* CdRh2S4 (Fd-3m, No. 227): DFT (r2SCAN) ΔH_f -0.69 eV per atom
* MgHg2Se3 (Imm2): r2SCANh ΔH_f -0.69 eV per atom
* CoAl6 (Cmcm): DFT (r2SCAN) ΔH_f -0.16 eV per atom
* NaCd2BO4 (I-42m, No. 121): hybrid DFT (HSE06) ΔH_f -1.62 eV per atom
* BaCaMgP2 (Cmc2_1, No. 36): DFT (r2SCAN) ΔH_f -1.27 eV per atom
* Ti4TaC4 (C2/m, No. 12): DFT (r2SCAN) ΔH_f -0.95 eV per atom
* Mn3Co4Al (P4/mmm, No. 123): DFT (r2SCAN) ΔH_f -0.23 eV per atom
* MnTa3S6 (P6_322, No. 182): r2SCAN+rVV10 ΔH_f -1.29 eV per atom
* Dy2Pt2O7 (Fd-3m, No. 227): PBE0 ΔH_f -2.14 eV per atom
* NaMg4Ag5 (P4/mmm): DFT (r2SCAN) ΔH_f -0.15 eV per atom
* Tl3VSe4 (I-43m, No. 217): r2SCAN+rVV10 ΔH_f -0.64 eV per atom
* Pt3In4 (R-3m): DFT (r2SCAN) ΔH_f -0.54 eV per atom
* Y4N3 (R-3m, No. 166): r2SCAN+D4 ΔH_f -1.72 eV per atom
* Cr2GaC MAX phase (P63/mmc), no spin: DFT (r2SCAN) ΔH_f -0.02 eV per atom
* Cd(OH)Cl (cadmium hydroxychloride) (P6_3mc, No. 186): r2SCAN+D4 ΔH_f -1.32 eV per atom [observed: formation enthalpy = -119 kcal/mol (298 K)]
* SrLaTe2 (R-3m, No. 166): DFT-PBEsol ΔH_f -1.64 eV per atom